First-principles data

Q: What does MACE-MPA-0 (machine-learned potential) give for monoclinic Cu$_2$CdSnSe$_3$S (Cm, No. 8)?
A: The bulk modulus B$_0$ is 52 GPa.

Q: What does PET-OMat-S (machine-learned potential) give for tetragonal SrCuSn$_2$Si (I4mm, No. 107)?
A: The bulk modulus B$_0$ is 56 GPa.

Q: What does HISS give for cubic Pt$_3$Tl (Pm$\bar{3}$m, No. 221)?
A: The bulk modulus B$_0$ is 215 GPa.

Task: estimate the MACE-MPA-0 (machine-learned potential) result for orthorhombic ZrSc$_2$Pt$_3$Pd$_3$In$_3$ (Imm2, No. 44).
Answer: bulk modulus B$_0$ 122 GPa

Task: estimate the PBEsol result for tetragonal Zr$_2$PdNiCu$_2$In$_2$ (P$\bar{4}$m2, No. 115).
Answer: bulk modulus B$_0$ 146 GPa

Task: estimate the MACE-MPA-0 (machine-learned potential) result for ScInZr2B4 (Cmmm).
Answer: bulk modulus B$_0$ 118 GPa

Q: What does PBEsol give for orthorhombic lanthanum copper oxysulfide (Cmme, No. 67)?
A: The bulk modulus B$_0$ is 82 GPa.

Task: estimate the PBEsol result for tetragonal NaCa$_2$PO (P4/mmm, No. 123).
Answer: bulk modulus B$_0$ 66 GPa

Task: estimate the PET-OMAD-S (machine-learned potential) result for BaPbW2O6 (Fm-3m).
Answer: bulk modulus B$_0$ 201 GPa

Task: estimate the HSE06 result for tetragonal Cu$_3$Ir (I4/mmm, No. 139).
Answer: bulk modulus B$_0$ 185 GPa

Task: estimate the PET-OMat-S (machine-learned potential) result for InAl3PSb3 (Pmm2).
Answer: bulk modulus B$_0$ 51 GPa

Task: estimate the PET-OMat-S (machine-learned potential) result for trigonal BaLaAl$_2$Ge$_2$ (P$\bar{3}$m1, No. 164).
Answer: bulk modulus B$_0$ 54 GPa

Task: estimate the r2SCAN result for triclinic AuCuInGaTe$_3$Se (P1, No. 1).
Answer: bulk modulus B$_0$ 36 GPa

Task: estimate the PBEsol result for rhombohedral LuTlS$_2$ (R$\bar{3}$m, No. 166).
Answer: bulk modulus B$_0$ 54 GPa

Task: estimate the PBEsol result for orthorhombic Ba$_2$LiO$_3$ (Immm, No. 71).
Answer: bulk modulus B$_0$ 70 GPa

Q: What does PBEsol give for AlPSe4 (I-4)?
A: The bulk modulus B$_0$ is 22 GPa.

Task: estimate the PET-MAD-S 1.6 (machine-learned potential) result for NaMgBi (R-3m).
Answer: bulk modulus B$_0$ 28 GPa

Q: What does PET-OMAD-S (machine-learned potential) give for rhombohedral InAu$_2$Sb (R$\bar{3}$m, No. 166)?
A: The bulk modulus B$_0$ is 81 GPa.

Q: What does MACE-MPA-0+D3(BJ) (machine-learned potential) give for monoclinic SnGe$_2$Se$_6$ (C2/c, No. 15)?
A: The bulk modulus B$_0$ is 25 GPa.

Task: estimate the PBEsol result for monoclinic ordered Ge$_{0.5}$Sn$_{0.5}$S$_{0.5}$Se$_{0.5}$ (Cm, No. 8).
Answer: bulk modulus B$_0$ 34 GPa

Task: estimate the MACE-MPA-0 (machine-learned potential) result for cubic Sr$_2$ScAlO$_6$ (Fm$\bar{3}$m, No. 225).
Answer: bulk modulus B$_0$ 135 GPa

Task: estimate the PBEsol result for rhombohedral ordered PbS$_{0.2}$Te$_{0.8}$ (R$\bar{3}$m, No. 166).
Answer: bulk modulus B$_0$ 47 GPa

Q: What does rVV10 give for trigonal Hf$_2$WSe$_2$Te$_4$ (P3m1, No. 156)?
A: The bulk modulus B$_0$ is 34 GPa.

Q: What does PBEsol give for cubic tristrontium silicate (P$\bar{4}$3m, No. 215)?
A: The bulk modulus B$_0$ is 95 GPa.

Task: estimate the PET-MAD-S 1.6 (machine-learned potential) result for tetragonal ordered In$_{0.4}$Ga$_{0.2}$Al$_{0.4}$P (I$\bar{4}$m2, No. 119).
Answer: bulk modulus B$_0$ 73 GPa

Task: estimate the PET-OMAD-S (machine-learned potential) result for GaB3Sb2As2 (Cm).
Answer: bulk modulus B$_0$ 95 GPa

Task: estimate the HSE06 result for tetragonal SrFeRhP$_2$ (I$\bar{4}$m2, No. 119).
Answer: bulk modulus B$_0$ 100 GPa

Task: estimate the PBEsol result for TaRh2Ga (P4/mmm).
Answer: bulk modulus B$_0$ 240 GPa

Task: estimate the PBEsol result for monoclinic Sr$_3$Ca$_3$Co$_2$CuAl$_3$ (Cm, No. 8).
Answer: bulk modulus B$_0$ 27 GPa

Task: estimate the PBEsol result for monoclinic MgVO$_2$ (C2/m, No. 12).
Answer: bulk modulus B$_0$ 164 GPa

Task: estimate the PET-OMat-S (machine-learned potential) result for Hf2SnN (R3m).
Answer: bulk modulus B$_0$ 152 GPa

Task: estimate the LDA result for orthorhombic CuAgWS$_4$ (I222, No. 23).
Answer: bulk modulus B$_0$ 38 GPa